Calculated properties

BaSr2RhO5 (space group Immm, orthorhombic), (1 0 0) surface, 7.6-Å-thick slab / DFT (PBEsol) / N(E) within ~0.2 eV of E_F 0.433 states/eV per atom / spin polarization around the Fermi energy -83.82 % / largest atomic spin magnetic moment 0.577 μ_B
Hf2RuGe2 (space group P4/mbm), (100) surface, 9.6 Å film / MS-PBEl / N(E) within ~0.2 eV of E_F 0.665 states/eV per atom
SrAuAg (space group P-6m2, hexagonal), (11-20) surface, 7.1-Å-thick slab / DFT (PBEsol) / N(E) within ~0.2 eV of E_F 0.314 states/eV per atom
IrPt3 (space group Pm-3m, cubic), (3 1 1) surface, 11.7-Å-thick slab / r2SCAN meta-GGA / N(E) within ~0.2 eV of E_F 1.351 states/eV per atom
Ti4C (space group R-3m, rhombohedral), (10-11) surface, 5.1-Å-thick slab / r²SCAN+D3(BJ)-ATM / N(E) within ~0.2 eV of E_F 1.034 states/eV per atom
BaAg2Al2 (space group P4/nmm), (100) surface, 4.6 Å film / WC / N(E) within ~0.2 eV of E_F 0.563 states/eV per atom
Ti2V4W3 (space group P-3m1, trigonal), (0001) surface, 8.0-Å-thick slab / r2SCAN meta-GGA / N(E) within ~0.2 eV of E_F 1.220 states/eV per atom
Pd2Bi (space group Cmc21, orthorhombic), (1 1 0) surface, 10.1-Å-thick slab / DFT (PBEsol) / N(E) within ~0.2 eV of E_F 0.535 states/eV per atom
Au2GeSb (space group Pmmn), (001) surface, 14.8 Å film / r²SCAN+SOC (remark: doubtful) / N(E) within ~0.2 eV of E_F 0.419 states/eV per atom
Hf4NbN5 (space group I4/m, tetragonal), (0 0 1) surface, 6.7-Å-thick slab / HSE06 hybrid DFT (remark: doubtful) / N(E) within ~0.2 eV of E_F 0.182 states/eV per atom
Mg5NiZn4 (space group P4/mmm, tetragonal) / DFT (PBEsol) / N(E) within ~0.2 eV of E_F 0.337 states/eV per atom
HfZrSn (space group P-62m, hexagonal), (10-10) surface, 6.7-Å-thick slab / r²SCAN+SOC / N(E) within ~0.2 eV of E_F 1.290 states/eV per atom
Ta5Mo4Ni (space group P4/mmm, tetragonal), (1 1 0) surface, 6.8-Å-thick slab / r2SCAN meta-GGA / N(E) within ~0.2 eV of E_F 0.952 states/eV per atom
Fe3B (space group Pnma), (010) surface, 6.5 Å film / DFT-LDA / N(E) within ~0.2 eV of E_F 0.955 states/eV per atom / spin polarization around the Fermi energy -25.12 % / largest atomic spin magnetic moment 2.409 μ_B
Y3RhPd2In2Sn (space group Amm2), (010) surface, 13.2 Å film / r2SCAN meta-GGA / N(E) within ~0.2 eV of E_F 0.637 states/eV per atom
CaMgBi (space group I4/mmm, tetragonal), (1 0 0) surface, 9.0-Å-thick slab / v2-sregTM / N(E) within ~0.2 eV of E_F 0.345 states/eV per atom